DFT results

Q: What does RPBE//r2SCAN+rVV10 give for the reaction N-MoF5* + NH3 → N-MoF4(NH2)* + HF (co-reactant's ligand exchange; following N-H* + MoF6 → N-MoF5* + HF; the grafted Mo is bonded to one N of the surface; one surface proton has also moved) on β-Si3N4(0001), surface coverage 6.0 NH2 nm⁻² and 6.0 NH nm⁻² (lateral cell area of 1.50 nm²) (remark: r2SCAN+rVV10 missed its lab check on barriers; the saddle may be that of another motion)?
A: The activation barrier (from the adsorbed state) is 0.79 eV, the transition-state energy (relative to the separated reactants) is 0.83 eV, the reverse barrier (from the adsorbed products) is 0.24 eV and the overall barrier (largest rise from any state to a later one, desorption included) is 0.83 eV.

Q: What does optB88-vdW//r2SCAN+rVV10 give for the reaction Ru(PhEt)(Et-chd) → Ru(PhEt)* + Et-chd (Ru(PhEt)(Et-chd) = (1-ethyl-1,4-cyclohexadiene)(ethylbenzene)ruthenium) at a full inhibitor layer of acetic acid (bound by AcOH + OH* → C2H3O2* + H2O; 3.4 per nm²), less one molecule per cell, on amorphous SiO2 with 4.1 OH per 100 Å² of surface (slab cell with a surface area of 1.45 nm²) (remark: not checked against measurements; crowded by its periodic images; from a constrained structure, not a true saddle; one patch of a glass that a learned potential made; the constraint may raise the top; the slab has a lower form; the true top may be higher)?
A: The activation barrier (from the adsorbed state) is 2.55 eV.